formula	space group	case	theory	remark	result
Zn₄SeS₃	P4̄3m	fluorine substitutional on sulfur, an ordered alloy	DD-RSH-CAM	this method missed its lab check	highest stable charge state 1 e; lowest stable charge state q -1 e
ScAl₇N₈	Cm	lithium substitutional on scandium, an ordered alloy	HSE06	a further charge may be stable	highest stable charge state 3 e; lowest stable charge state q -2 e
Al₂SbAs	P4̄m2	silicon substitutional on arsenic, an ordered alloy	DD-RSH-CAM	this method missed its lab check	highest stable charge state 0.00 e; lowest stable charge state q -1 e
InAl₃As₄	P4̄3m	vanadium substitutional on indium, an ordered alloy	r2SCAN with HSE06 band edges	a charge may not be stable; this method missed its lab check	highest stable charge state 1 e